Computed values

Formula, System, Functional, Remark, Result
gaseous AlMe(acac), name: (acetylacetonato)(methyl)aluminium, ωB97M-V without VV10//ωB97X-D3(BJ), -, dipole moment 4.83 D
gaseous Os(PF3)4, -, PBE0-D3(BJ), -, dipole moment 1.18 D; HOMO energy -7.13 eV; theoretical HOMO-LUMO gap 3.61 eV; zero-point energy 114.7 kJ/mol; standard entropy at 298 K 615 J/(mol K); harmonic wavenumber of the strongest infrared band 913 cm-1
gaseous MoCl2(NCMe)2, name: bis(acetonitrile)dichloromolybdenum, ωB97M-V without VV10//ωB97X-D3(BJ), -, dipole moment 0.03 D
gaseous [Zn(SH)2]2, -, PBE0-D3(BJ), -, dipole moment 0.44 D; HOMO energy -7.26 eV; theoretical HOMO-LUMO gap 5.87 eV; zero-point energy 101.0 kJ/mol; standard entropy at 298 K 462 J/(mol K); harmonic wavenumber of the strongest infrared band 401 cm-1
an isolated pair of neutral B and Ni atoms, "lowest electronic state found, positive if the Ni end is positive", scalar-relativistic r2SCAN, -, dipole moment (0.35 Å apart) -0.32 D; dipole moment (0.4 Å apart) -0.64 D; dipole moment (0.45 Å apart) -0.98 D; dipole moment (0.5 Å apart) -1.26 D; dipole moment (0.6 Å apart) -1.73 D; dipole moment (0.7 Å apart) -0.53 D
gaseous GeCl2(PMe3), name: dichloro(trimethylphosphine)germanium, ωB97M-V without VV10//ωB97X-D3(BJ), -, dipole moment 6.68 D
gaseous Ga(C7H13N2)(Me)2 (C7H13N2 has SMILES CN=C(C)C=C(C)[N-]C), "from the crystal with space group Pmmn, 2 formula units per primitive cell, hypothetical packing copied from the Al analogue", rev-vdW-DF2, -, dipole moment 2.35 D; lowest harmonic wavenumber 19 cm-1; mean Ga-N bond length 1.986 Å; mean Ga-C bond length 1.985 Å
gaseous Sc(NEtMe)3, -, PBE0-D3(BJ), -, dipole moment 1.49 D; HOMO energy -5.49 eV; theoretical HOMO-LUMO gap 4.80 eV; zero-point energy 860.9 kJ/mol; standard entropy at 298 K 596 J/(mol K); harmonic wavenumber of the strongest infrared band 2940 cm-1
gaseous GaCl3(PH3), name: trichloro(phosphine)gallium, ωB97M-V without VV10//ωB97X-D3(BJ), -, dipole moment 5.84 D
gaseous AlMe(OMe), name: methoxo(methyl)aluminium, ωB97M-V without VV10//ωB97X-D3(BJ), -, dipole moment 0.57 D
gaseous SiH2(OH2), name: aquadihydridosilicon, ωB97M-V without VV10//ωB97X-D3(BJ), -, dipole moment 4.22 D
gaseous Si(vinyl)4, -, PBE0-D3(BJ), -, dipole moment 0.25 D; HOMO energy -7.65 eV; theoretical HOMO-LUMO gap 6.91 eV; zero-point energy 449.7 kJ/mol; standard entropy at 298 K 450 J/(mol K); harmonic wavenumber of the strongest infrared band 745 cm-1
gaseous Zr(NMe2)(OH)2, name: (dimethylamido)dihydroxozirconium, ωB97M-V without VV10//ωB97X-D3(BJ), -, dipole moment 0.68 D
single gas-phase pair of neutral Li and Os atoms, "most stable electronic state found, plus sign indicates excess positive charge on the Os side", scalar-relativistic r2SCAN, -, dipole moment (0.9 Å apart) 1.63 D; dipole moment (1 Å apart) 1.28 D; dipole moment (1.1 Å apart) 0.86 D; dipole moment (1.2 Å apart) 0.38 D; dipole moment (1.3 Å apart) -2.20 D; dipole moment (1.4 Å apart) -2.27 D
single gas-phase pair of neutral He and Ca atoms, "most stable electronic state found, plus sign indicates excess positive charge on the Ca side", scalar-relativistic r2SCAN, -, dipole moment (0.25 Å apart) 0.49 D; dipole moment (0.3 Å apart) 0.43 D; dipole moment (0.35 Å apart) 0.42 D; dipole moment (0.4 Å apart) 0.51 D; dipole moment (0.45 Å apart) 0.70 D; dipole moment (0.5 Å apart) 0.95 D
single gas-phase pair of neutral As and Kr atoms, "most stable electronic state found, plus sign indicates excess positive charge on the Kr side", scalar-relativistic r2SCAN, -, dipole moment (0.7 Å apart) 2.36 D; dipole moment (0.8 Å apart) 2.62 D; dipole moment (0.9 Å apart) 2.85 D; dipole moment (1 Å apart) 3.07 D; dipole moment (1.1 Å apart) 3.27 D; dipole moment (1.2 Å apart) 3.46 D
single gas-phase pair of neutral Cu and Sr atoms, "most stable electronic state found, plus sign indicates excess positive charge on the Sr side", scalar-relativistic r2SCAN, -, dipole moment (0.6 Å apart) 2.82 D; dipole moment (0.7 Å apart) 3.40 D; dipole moment (0.8 Å apart) 4.23 D; dipole moment (0.9 Å apart) 5.00 D; dipole moment (1 Å apart) 5.53 D; dipole moment (1.1 Å apart) 5.88 D
gaseous As(NMe2), name: (dimethylamido)arsenic, ωB97M-V without VV10//ωB97X-D3(BJ), a ground state's spin is unsure, dipole moment 1.46 D
gaseous NiCl2(cod), "name: dichloro(1,5-cyclooctadiene)nickel", ωB97M-V without VV10//ωB97X-D3(BJ), -, dipole moment 7.19 D
an isolated pair of neutral As and Ba atoms, "lowest electronic state found, positive if the Ba end is positive", scalar-relativistic r2SCAN, -, dipole moment (0.3 Å apart) -0.27 D; dipole moment (0.35 Å apart) -1.02 D; dipole moment (0.4 Å apart) -0.48 D; dipole moment (0.45 Å apart) -1.57 D; dipole moment (0.5 Å apart) 0.68 D; dipole moment (0.6 Å apart) 1.30 D
an isolated pair of neutral C and Ge atoms, "lowest electronic state found, positive if the Ge end is positive", scalar-relativistic r2SCAN, -, dipole moment (1.5 Å apart) 1.15 D
gaseous Pt(SiH3)2(acac)2, acac: acetylacetonate, ωB97X-D3(BJ), -, dipole moment 3.32 D
gaseous Si(SH)2, name: bis(sulfanyl)silicon, ωB97M-V without VV10//ωB97X-D3(BJ), -, dipole moment 1.29 D
gaseous PdCp2, -, PBE0-D3(BJ), a ground state's spin is unsure, dipole moment 0.00 D; HOMO energy -4.70 eV; theoretical HOMO-LUMO gap 2.85 eV; zero-point energy 434.3 kJ/mol; standard entropy at 298 K 422 J/(mol K); harmonic wavenumber of the strongest infrared band 771 cm-1
single gas-phase pair of neutral In and Hg atoms, "most stable electronic state found, plus sign indicates excess positive charge on the Hg side", scalar-relativistic r2SCAN, -, dipole moment (0.9 Å apart) -0.25 D; dipole moment (1 Å apart) 0.11 D; dipole moment (1.1 Å apart) 0.45 D; dipole moment (1.2 Å apart) -0.60 D; dipole moment (1.3 Å apart) -0.49 D; dipole moment (1.4 Å apart) -0.43 D
an isolated pair of neutral Ag and Hg atoms, "lowest electronic state found, positive if the Hg end is positive", scalar-relativistic r2SCAN, -, dipole moment (0.4 Å apart) 0.68 D; dipole moment (0.45 Å apart) -1.86 D; dipole moment (0.5 Å apart) -1.12 D; dipole moment (0.6 Å apart) 1.78 D; dipole moment (0.7 Å apart) 0.97 D; dipole moment (0.8 Å apart) 0.83 D
gaseous Si(CH3)3(OCH3), -, ωB97X-D3(BJ), -, dipole moment 1.14 D
single gas-phase pair of neutral Ca and Rh atoms, "most stable electronic state found, plus sign indicates excess positive charge on the Rh side", scalar-relativistic r2SCAN, -, dipole moment (1.2 Å apart) -3.38 D; dipole moment (1.3 Å apart) -4.16 D; dipole moment (1.4 Å apart) -4.65 D; dipole moment (1.5 Å apart) -4.81 D; dipole moment (1.6 Å apart) -4.64 D; dipole moment (1.8 Å apart) -4.00 D
gaseous Ru(CO)4(PH3), -, PBE0-D3(BJ), -, dipole moment 3.51 D; HOMO energy -6.35 eV; theoretical HOMO-LUMO gap 5.04 eV; zero-point energy 160.1 kJ/mol; standard entropy at 298 K 472 J/(mol K); harmonic wavenumber of the strongest infrared band 2108 cm-1
gaseous [Ag(NH2)]2, -, PBE0-D3(BJ), -, dipole moment 0.00 D; HOMO energy -6.02 eV; theoretical HOMO-LUMO gap 4.32 eV; zero-point energy 133.8 kJ/mol; standard entropy at 298 K 347 J/(mol K); harmonic wavenumber of the strongest infrared band 620 cm-1
gaseous Mo(iPrCp)H2, name: dihydrido(isopropylcyclopentadienyl)molybdenum, ωB97M-V without VV10//ωB97X-D3(BJ), -, dipole moment 3.66 D
single gas-phase pair of neutral Mn and Cd atoms, "most stable electronic state found, plus sign indicates excess positive charge on the Cd side", scalar-relativistic r2SCAN, -, dipole moment (1.3 Å apart) -1.04 D; dipole moment (1.4 Å apart) -2.01 D; dipole moment (1.5 Å apart) -0.55 D; dipole moment (1.6 Å apart) -0.57 D; dipole moment (1.8 Å apart) -0.63 D; dipole moment (2 Å apart) -0.68 D